Computed values

Crystal	Space group	Case	Method	Remark	Result
Fe2Co2Ni	#160	-4.5% biaxial strain in the (0001) plane, other dimensions held	MEAM (force field)	-	E(ε) − E(0) 75.39 meV atom⁻¹; average in-plane normal stress (+ tensile, − compressive) -26.83 GPa
GeSi2O6	#5	-	DFT-PBE	-	cell volume per atom 13.7 Å³/atom
Mg3Ni2O6	#167	-	PBE+U	-	cell parameter a 8.703 Å; unit-cell edge length c 10.06 Å
HfSi5N8	#6	-	MACE-MPA-0 (machine-learned potential)	-	lowest zone-centre optic mode frequency (negative when imaginary) 74.30 1/cm
CdZnTe2	#160	-2% biaxial strain in the (0001) plane	DFT (LDA)	without LO-TO splitting	highest optical phonon frequency at Γ 187 1/cm
HfTiS4	#156	-	r2SCAN+rVV10	-	E_f -1.71 eV/atom
KLaCr2O6	P4/mmm	-	MACE-MPA-0 (machine-learned potential)	without LO-TO splitting	highest optical phonon frequency at Γ 429 1/cm
In4V2O7	#164	-	DFT-PBE	-	bulk modulus 32 GPa